{"formula": "P on Se's site in free-standing monolayer 2H-MoSe2", "xc": "dielectric-dependent range-separated hybrid r2SCAN", "stable charge state at midgap Fermi level [e]": -1, "highest stable charge state [e]": 0.00, "lowest accessible stable charge state q [e]": -1}